With PBE0@PBE, we obtain for the antifluorite Rb₂Se (110) surface (d_slab = 23.0 Å) an ionisation energy of 4.43 eV.